Y3ScO (Pm-3m)
functional: r²SCAN
formation energy from the elements: -1.2 eV atom⁻¹

C₃NZr₄ (R3̄m)
functional: r²SCAN
net magnetization: 0.0 μB per atom

In₂SeTe (P6̄m2)
functional: r²SCAN
mean atomic volume: 34 Å^3/atom

NaNb₃O₈ (sodium triniobate) (Pmmn)
functional: r²SCAN
formation energy from the elements: -2.8 eV atom⁻¹

GeAsTe3 (P21/m)
functional: r2SCAN+rVV10
theoretical electronic band gap: 0.0 eV

PdSe₂Sn(111) (Pmn2₁)
functional: r2SCAN+rVV10
surface energy: 0.6 J m-2

DyP₂Pt₈ (C2/m)
functional: r²SCAN
remark: 4f moments left out
net magnetization: 0.0 μB per atom

In4C3 (R-3m)
functional: r²SCAN
ρ_calc: 6.93 g cm⁻³
energy relative to competing phases: 887 meV per atom
atomisation energy per atom: 3.75 eV atom⁻¹
DOS at EF: 0.01 per eV per atom

AlAsSeZn (R3m)
functional: r2SCAN's bands fitted to HSE06's (with spin-orbit coupling)
HSE06 band gap of the underlying bands, including spin–orbit coupling: 2.31 eV

Li₂MgO₄Pb (I4̄m2)
functional: r²SCAN
ρ_calc: 6.18 g cm⁻³
energy relative to competing phases: 13 meV per atom
atomisation energy per atom: 4.29 eV atom⁻¹

CoTc₈(301) (I4/mmm)
functional: r²SCAN
remark: perhaps lowered by a distortion
surface energy: 2.0 J m-2

alpha-lithium boron nitride
functional: HSE
theoretical electronic band gap: 4.7 eV